1. FeNiAu (Imm2): r2SCAN interband contribution to ε2 at 0.5 eV 39, interband contribution to ε2 at 0.75 eV 27, interband contribution to ε2 at 1 eV 22, interband contribution to ε2 at 1.25 eV 23, interband contribution to ε2 at 1.5 eV 29, interband contribution to ε2 at 2 eV 24
2. RuMgSr2O6 (R-3, no. 148): r2SCAN calculated density 5.44 g/cm^3
3. In3NpBr6 (P21/c): r²SCAN+U number of electrons in occupied 4p states per Br atom 5.3, occupied Br 4p band center relative to the valence band maximum -2.65 eV
4. MoRu2Ge (P4/mmm, no. 123): r2SCAN Ru 4d partial density of states at the Fermi level per eV per Ru atom 0.59, Mo 4d partial density of states at the Fermi level per eV per Mo atom 0.96, Ge 4s partial density of states at the Fermi level per eV per Ge atom 0.074, Ge 4p partial density of states at the Fermi level per eV per Ge atom 0.11
5. V2TlRb3O8 (P-3m1, no. 164): r2SCAN energy offset between the first and second valence bands 0.00 eV
6. MnAgAs2O7 (C2, no. 5): r²SCAN+U number of electrons in occupied 4p states per As atom 1.2, occupied As 4p band center relative to the valence band maximum -6.29 eV, number of electrons in occupied 2p states per O atom 5.0, occupied O 2p band center relative to the valence band maximum -4.08 eV
7. InScSrCl6 (P-31c, no. 163): r²SCAN + SOC valence-band spin splitting Δv 0.00 meV, k-linear spin-splitting coefficient of the valence band 0.00 eV Å, spin-splitting energy ΔE (CB) 0.00 meV, spin-splitting parameter α of the conduction band 0.00 eV Å
8. Pd3Cu2O8 (C2/m, no. 12): r²SCAN+U average Cu Bader charge 1.27 e, average Pd Bader charge 1.49 e, average O Bader charge -0.88 e